LaO2 (lanthanum oxide) [P-1, No. 2] by r2SCAN → rms displacement of La along the a axis at 298 K 0.077 Å, rms displacement of La along the b axis at 298 K 0.077 Å, rms vibrational amplitude of lanthanum in the c direction at 298 K 0.083 Å, rms displacement of O along the a axis at 298 K 0.112 Å, rms displacement of O along the b axis at 298 K 0.104 Å, rms vibrational amplitude of oxygen in the c direction at 298 K 0.129 Å
MnSO4 [Pmn21], at 300 K by r2SCAN+U → median heat-carrier MFP 13 nm, thermal-conductivity-weighted median phonon group velocity 2.8 km/s, median τ of heat-carrying phonons 4.7 ps